Computed values

r2SCAN+D3(BJ)-ATM run on Ag3AsS4 (Pmn21), (100) surface, 3.9 Å film finished: calculated bandgap = 1.72 eV
DFT (r2SCAN) run on HfLa4O10Zr (Amm2, No. 38), neutral vacant O site (next to 1 Hf), calculated in a cell of 48 atoms finished: calculated maximum bandgap in the neighbourhood of the Fermi energy = 3.240 eV, calculated gap between the highest occupied and lowest unoccupied levels = 0.860 eV
DFT-PBEsol run on GeHfO8Sn2 (010) surface (Immm, No. 71), 10.0 Å thick film finished: calculated bandgap = 0.96 eV
DFT (LDA) run on Pt5Zn4Zr (110) surface (P4/mmm, No. 123), 4.1 Å thick film finished: calculated bandgap = 0.00 eV